* a-SiO₂ (4.1 OH/nm²), band of the N-C stretch of CH2 bonded to C and N (mixed with the rock of CH3 bonded to C; C-C stretch of CH3 bonded to C; the 3rd highest in wavenumber of 3 such; one mode per cell) at the reacting site before the step O-H* + O-Hf(NEtMe)3* → (O)2Hf(NEtMe)2* + HNEtMe (earlier: Hf(NEtMe)4 binds at O-H and loses NEtMe as HNEtMe), lateral cell size 1.5 nm²: r2SCAN+rVV10 (remark: such values missed their lab check in r2SCAN+rVV10; one small patch, and a learned potential made the glass) ω_harm 885 1/cm, harmonic freq. (deuterated, H → D) 721 1/cm